bixbyite In2O3 (Ia-3, No. 206), Cr-on-In substitution (Cr_In), charge +1, spin 1, on the In site with 6 O at a mean 2.19 Å, about C2 symmetry, nucleus: In with 6 O at 2.12 to 2.32 Å, 3.37 Å from the atom with the most spin, mean of 2 alike by HSE06 hybrid DFT => quadrupole coupling eQVzz/h of ¹¹⁵In -100 MHz, field-gradient asymmetry η 0.47, net spin on the atom (in its Voronoi cell) 0.003 electrons, net s spin on the atom (in its PAW sphere) 0.002 electrons, net p spin on the atom (in its PAW sphere) 0.002 electrons